Calculated properties

wurtzite AlN in P63mc, -2.25% uniaxial strain along [11-20], other dimensions held / PET-OMat-S (machine-learned potential) / energy relative to the unstrained cell 6.570 meV/atom / uniaxial stress, positive in tension -8.907 GPa
ZnMg2O3 in P-3m1, biaxial ε∥ = +2%, (0001) plane / revTPSS / energy relative to the unstrained cell 6.923 meV/atom / mean in-plane stress, positive in tension 6.791 GPa
Pb4SnS4Te in R3m, +4.5% uniaxial strain along [010] / DFT-PBEsol / energy relative to the unstrained cell 9.665 meV/atom / uniaxial stress, positive in tension 2.588 GPa
AlTi4N3 MAX phase, ε_[0001] = +1.5%, uniaxial / DFT-PBEsol / energy relative to the unstrained cell 2.408 meV/atom / uniaxial stress, positive in tension 5.089 GPa
MnS in R-3m, biaxial ε∥ = +3.6%, (0001) plane / PET-OMat-S (machine-learned potential) / energy relative to the unstrained cell 11.99 meV/atom / mean in-plane stress, positive in tension 2.964 GPa
NiPdPtCo in Pm, biaxial ε∥ = +0.5%, (001) plane / EAM (force field) / energy relative to the unstrained cell 0.258 meV/atom / mean in-plane stress, positive in tension 0.647 GPa
PdTeSe in P21/c, +1.6% uniaxial strain along [001] / DFT-PBEsol (remark: doubtful: this method may have relaxed the cell to another structure than the given one) / energy relative to the unstrained cell 1.607 meV/atom / uniaxial stress, positive in tension 1.413 GPa
Ru6Ge2Si in P-6, +1% biaxial (0001) strain at constant perpendicular cell length / PET-OMAD-S (machine-learned potential) / energy relative to the unstrained cell 4.772 meV/atom / mean in-plane stress, positive in tension 5.415 GPa